Calculations on a Na_{Zn} center in rhombohedral ZnInGaO4 (space group No. 160) (with the pure elements as reservoirs) with rev-vdW-DF2 with HSE06 band edges (remark: not checked against measurements) yield a formation energy with Fermi level in mid gap of 1.58 eV and a most stable charge with Fermi level in mid gap of -1 e.
With HSE06 on r2SCAN+rVV10 geometries, we obtain for SrTiO3 perovskite with 2 Y on Sr sites and 1 strontium vacancy per 4 f.u. (lowest arrangement found, stress-free, space group Pm) (remark: not checked against measurements) a calculated band gap of 4.19 eV.